Calculated properties

Task: estimate the vdW-DF-cx result for Ta substituting for Nb in TiNbCo4Al2 (P-4m2) (1 in 4).
Answer: density of states within about 0.4 eV of the Fermi level 0.847 states/eV per atom

Task: estimate the PBEsol result for a neutral Ti antisite on the Rh site (Ti<sub>Rh</sub>) in Zn<sub>2</sub>Rh<sub>4</sub>TiGe (P4/mmm) (32 atoms/cell).
Answer: density of states within about 0.4 eV of the Fermi level 0.454 states/eV per atom

Q: What does HSEsol give for Co replacing Cu (Co<sub>Cu</sub>) in Al<sub>4</sub>Cu<sub>2</sub>Fe (I4/mmm) (10% Co doping)?
A: The density of states within about 0.4 eV of the Fermi level is 0.340 states/eV per atom.

Q: What does r²SCAN give for a neutral H interstitial in Mg8LaZn4 (I4/mmm) (52-atom cell) (remark: doubtful)?
A: The density of states within about 0.4 eV of the Fermi level is 0.299 states/eV per atom.

Task: estimate the PBEsol result for a neutral F monovacancy (V<sub>F</sub>) in PdF2-type cobalt difluoride (24 atoms/cell) (remark: not the ground state).
Answer: density of states within about 0.4 eV of the Fermi level 1.081 states/eV per atom, spin polarisation near the Fermi level -99.84 %, net spin moment of the cell 23 μB and largest spin moment on one atom 2.590 μB

Q: What does r²SCAN-L give for Pd<sub>2</sub>PTe<sub>3</sub> (P-3m1)?
A: The density of states within about 0.4 eV of the Fermi level is 0.453 states/eV per atom.

Q: What does r²SCAN give for a neutral Ni antisite on the P site (Ni<sub>P</sub>) in Ni<sub>6</sub>SrP<sub>2</sub> (P4/mmm) (36 atoms/cell)?
A: The density of states within about 0.4 eV of the Fermi level is 0.941 states/eV per atom, the spin polarisation near the Fermi level is -32.83 % and the largest spin moment on one atom is 0.879 μB.

Task: estimate the r²SCAN result for Ta replacing In (Ta<sub>In</sub>) (7-fold site) in In<sub>7</sub>Pd<sub>3</sub> (Im-3m) (site fraction 1/28).
Answer: density of states within about 0.4 eV of the Fermi level 0.279 states/eV per atom

Q: What does HSE06 give for PtCaSi (Pnma)?
A: The density of states within about 0.4 eV of the Fermi level is 0.346 states/eV per atom.

Q: What does r²SCAN give for a neutral vanadium antisite on the Ta site in V<sub>4</sub>TaZr (F-43m) (24 atoms/cell)?
A: The density of states within about 0.4 eV of the Fermi level is 1.686 states/eV per atom.

Q: What does optB88-vdW give for a neutral V vacancy (site 3 of 3) in KV5S8 (C2/m) (28-atom cell)?
A: The density of states within about 0.4 eV of the Fermi level is 0.677 states/eV per atom, the spin polarisation near the Fermi level is 51.27 %, the net spin moment of the cell is 13.15 μB and the largest spin moment on one atom is 1.670 μB.

Q: What does HISS give for a neutral Sc vacancy (site 3 of 6) in MgSc3N (P1) (30-atom cell)?
A: The density of states within about 0.4 eV of the Fermi level is 0.622 states/eV per atom.

Task: estimate the LDA result for Cr<sub>2</sub>Y<sub>2</sub>CSi<sub>2</sub> (C2/m).
Answer: density of states within about 0.4 eV of the Fermi level 0.520 states/eV per atom

Q: What does WC give for Sb replacing Te (Sb<sub>Te</sub>) in InTeS (Cmcm) (site fraction 1/12)?
A: The density of states within about 0.4 eV of the Fermi level is 0.203 states/eV per atom.

Task: estimate the TM result for In substituting for Zn (next to 4 Hf, 4 Y and 3 Zn) in Y2Hf3Zn2 (R3m) (1 in 8).
Answer: density of states within about 0.4 eV of the Fermi level 0.724 states/eV per atom

Task: estimate the LDA result for Sr replacing La (Sr<sub>La</sub>) in Ru<sub>2</sub>YLaSi<sub>2</sub> (P4mm) (25% Sr doping).
Answer: density of states within about 0.4 eV of the Fermi level 0.656 states/eV per atom

Q: What does r²SCAN give for CsCl-type MgPd?
A: The density of states within about 0.4 eV of the Fermi level is 0.369 states/eV per atom, the elastic constant C11 is 99.28 GPa, the elastic constant C12 is 107.4 GPa and the elastic constant C44 is 62.47 GPa.

Q: What does HISS give for AuGeAs<sub>2</sub> (I-42d)?
A: The density of states within about 0.4 eV of the Fermi level is 0.349 states/eV per atom.

Q: What does r²SCAN give for Co replacing Zn (Co<sub>Zn</sub>) (site 2 of 3) in Al<sub>3</sub>Zn<sub>4</sub>AgY<sub>2</sub> (C222) (site fraction 1/12)?
A: The density of states within about 0.4 eV of the Fermi level is 0.451 states/eV per atom.

Q: What does HSE06 give for Zr3InC (Pm-3m)?
A: The density of states within about 0.4 eV of the Fermi level is 0.400 states/eV per atom, the shear modulus (Hill average) is 88.79 GPa, the Young's modulus (Hill average) is 221.0 GPa, the elastic constant C11 is 288.7 GPa, the elastic constant C12 is 71.86 GPa and the elastic constant C44 is 77.68 GPa.

Task: estimate the MS-B86bl result for niobium(II) sulfide (P3m1).
Answer: density of states within about 0.4 eV of the Fermi level 0.594 states/eV per atom

Q: What does HISS give for SrNi2Si2 (I4/mmm)?
A: The density of states within about 0.4 eV of the Fermi level is 0.420 states/eV per atom.

Task: estimate the PBEsol result for Ba2Pt3Ga (Pmm2).
Answer: density of states within about 0.4 eV of the Fermi level 0.519 states/eV per atom

Q: What does HSE06 give for a neutral Ti antisite on the Au site (Ti<sub>Au</sub>) in AuPtTi<sub>6</sub> (Pm-3) (32 atoms/cell)?
A: The density of states within about 0.4 eV of the Fermi level is 0.836 states/eV per atom.